First-principles data

1. GeSi7 (R3), -1.5% biaxial strain in the (0001) plane: GFN1-xTB (tight binding) volume 20.1 Å³/atom
2. Ag2PtV3O8 (silver platinum vanadium oxide) (Cmc2_1, orthorhombic): r2SCAN magnetic moment 0.36 μB/atom
3. Hg11Ga4P4Cl16 (C2/m, monoclinic), -2% uniaxial deformation along [001]: LDA longest distance from Ga to its first shell of neighbours 2.189 Å, mean transverse strain 1.022 %
4. hexagonal rhenium diboride, pressurized to 2 GPa: PBE density of states within about 0.2 eV of the Fermi level 0.213 states/eV per atom